PBEsol gives a Ca-on-K substitution (12-fold site) in K4Ru2OCl10 (space group I4/mmm, No. 139) (25% Ca doping) a total magnetization of the cell of 1 μB and a largest on-site spin moment of 0.261 μB.
LDA predicts that Hf substituting for Fe in FeGe2 (space group I4/mcm) (1 in 8) (remark: doubtful) has a total magnetization of the cell of 7.94 μB.
PBEsol+U gives Se substituting for O (site 4 of 4) in UCu2P2O10 (space group C2/m) (1 in 20) a total magnetization of the cell of 0.000 μB and a largest on-site spin moment of 0.706 μB.
PBEsol predicts that a Nb-on-Sn substitution in chalcopyrite ZnSnAs2 (1 out of 8) has a total magnetization of the cell of 0.926 μB and a largest on-site spin moment of 0.511 μB.
r2SCAN gives a Sb-on-S substitution in AgBiSF2 (space group Cmcm, No. 63) (1 out of 6) a total magnetization of the cell of 1 μB and a largest on-site spin moment of 0.293 μB.
HLE16 predicts that an O-on-Cl substitution in Rb2MnCl6 (space group Fm-3m, No. 225) (1 out of 24) (remark: doubtful) has a total magnetization of the cell of 11 μB and a largest on-site spin moment of 3.757 μB.
LDA predicts that a Se-on-Ga substitution in wurtzite GaP (space group P63mc, No. 186) (1 out of 24) has a total magnetization of the cell of 0.992 μB and a largest on-site spin moment of 0.288 μB.
r2SCAN gives an In-on-Nb substitution in Sr2AlNbO6 (space group Fm-3m, No. 225) (1 out of 4) (remark: doubtful) a total magnetization of the cell of 1.991 μB.
r²SCAN+D3(BJ) gives a Cd-on-In substitution (site 1 of 2) in In2AlAs3 (space group P63mc, No. 186) (1 out of 16) (remark: doubtful: the moment doesn't fit the electron count, so bands are partly filled on this k-mesh) a total magnetization of the cell of 0.545 μB and a largest on-site spin moment of 0.066 μB.
mTASK predicts that a neutral Cl-site vacancy (4-fold site) in Cs2AgCl7 (space group C2/m, No. 12) (supercell size: 30 atoms) has a total magnetization of the cell of 1.001 μB and a largest on-site spin moment of 0.153 μB.
PBEsol+SOC predicts that a Fe-on-Ca substitution in cubic CaSiO3 perovskite (space group Pm-3m, No. 221) (1 out of 8) has a total magnetization of the cell of 3.999 μB, a largest on-site spin moment of 3.573 μB and a max. abs. orbital moment on a single atom of 0.145 μB.
r2SCAN predicts that an As-on-S substitution (site 4 of 4) in RbSbS2 (space group P-1, No. 2) (1 out of 16) has a total magnetization of the cell of 1 μB.
optPBE-vdW gives a N-on-O substitution (3-fold site) in MgNi4O8 (space group R-3m, No. 166) (1 out of 16) (remark: not the ground state) a total magnetization of the cell of 3 μB and a largest on-site spin moment of 1.443 μB.
r²SCAN+rVV10 predicts that an As-on-O substitution (next to 4 La) in La2Zr2O7 pyrochlore (1 out of 28) has a total magnetization of the cell of 1 μB and a largest on-site spin moment of 0.484 μB.
r²SCAN+rVV10 gives a Ti-on-vanadium substitution (site 2 of 3) in V2Se3 (space group Cm, No. 8) (1 out of 12) a total magnetization of the cell of 23 μB and a largest on-site spin moment of 2.323 μB.
LMBJ predicts that a N-on-O substitution (next to 2 Ca and 4 Sr) in ordered Sr0.5Ca0.5O (space group P4/mmm, No. 123) (1 out of 16) has a total magnetization of the cell of 1 μB and a largest on-site spin moment of 0.684 μB.
TASK predicts that a Hf-on-vanadium substitution in ScVO4 (space group Cmcm, No. 63) (1 out of 6) has a total magnetization of the cell of 1 μB and a largest on-site spin moment of 0.305 μB.
PBEsol predicts that a Mo-on-vanadium substitution (site 1 of 4) in V2O3F3 (space group P1, No. 1) (1 out of 12) has a total magnetization of the cell of 7 μB and a largest on-site spin moment of 0.698 μB.
PBEsol gives Tl substituting for Hg in MgHgZnSe3 (space group P3m1) (1 in 4) (remark: doubtful: the moment doesn't fit the electron count, so bands are partly filled on this k-mesh) a total magnetization of the cell of 0.556 μB and a largest on-site spin moment of 0.096 μB.
r²SCAN+rVV10 predicts that a neutral Ti-site vacancy in Cr2TiHf2N5 (space group R-3m, No. 166) (supercell size: 40 atoms) (remark: doubtful) has a total magnetization of the cell of 21.18 μB.
r2SCAN predicts that a Cs-on-Ba substitution (6-fold site) in β-Ba2TiO4 (1 out of 8) has a total magnetization of the cell of 1 μB and a largest on-site spin moment of 0.447 μB.
PBEsol gives Si substituting for Pt in L12 Fe3Pt (space group Pm-3m) (1 in 8) (remark: doubtful) a total magnetization of the cell of 61.2 μB.
mBJ predicts that a neutral Al-on-Pb antisite defect (site 2 of 2) in NaAlPb2O6 (space group R3, No. 146) (supercell size: 40 atoms) has a total magnetization of the cell of 1 μB and a largest on-site spin moment of 0.327 μB.
PBEsol gives an Y-on-Sr substitution in Ruddlesden-Popper Sr2TiO4 (1 out of 10) (remark: doubtful) a total magnetization of the cell of 0.111 μB and a largest on-site spin moment of 0.016 μB.
vdW-DF-cx predicts that a Cr-on-Sc substitution in thortveitite (Sc2Si2O7) (space group C2/m, No. 12) (1 out of 8) has a total magnetization of the cell of 3 μB and a largest on-site spin moment of 2.800 μB.
vdW-DF-cx predicts that a neutral I-site vacancy (next to 1 Mn) in Cs3MnI5 (space group I4/mcm, No. 140) (supercell size: 36 atoms) has a total magnetization of the cell of 19 μB and a largest on-site spin moment of 4.346 μB.
r2SCAN gives a Cd-on-In substitution in In6Ga2PtO8 (space group Fm-3m, No. 225) (1 out of 12) a total magnetization of the cell of 1 μB and a largest on-site spin moment of 0.066 μB.
BLYP predicts that a N-on-O substitution (6-fold site) in A-type Y2O3 (1 out of 18) has a total magnetization of the cell of 1 μB.
vdW-DF2 predicts that a neutral In vacancy (site 4 of 6) in In6AlAs2Sb5 (space group Cm) (42-atom cell) (remark: doubtful) has a total magnetization of the cell of 0.466 μB and a largest on-site spin moment of 0.079 μB.
r2SCAN predicts that a Mo-on-As substitution in NaH4AsO5 (space group P21/m, No. 11) (1 out of 4) has a total magnetization of the cell of 1 μB and a largest on-site spin moment of 0.485 μB.
vdW-DF2 predicts that a neutral Nb-site vacancy in NbCoTe2 (space group P3m1, No. 156) (supercell size: 36 atoms) (remark: doubtful: the moment doesn't fit the electron count, so bands are partly filled on this k-mesh) has a total magnetization of the cell of 2.113 μB and a largest on-site spin moment of 0.717 μB.
HSE06+D3(BJ) predicts that As substituting for Se (site 2 of 3) in V2Sn2S5Se3 (space group Pm) (1 in 6) has a total magnetization of the cell of 5.1 μB and a largest on-site spin moment of 1.496 μB.